Crystal, System, Theory, Remark, Overlayer-induced change in work function ΔW [eV]
clean (100) facet of TiN, "ordered monolayer of the carboxylic acid C9H18O2 (R-COOH → RCOO* + ½ H2, R = octyl), 3.2 molecules per nm², 2 per cell", r²SCAN+rVV10 on rev-vdW-DF2 geometries, this kind of calculation missed its lab check; such changes were mostly too negative, 0.26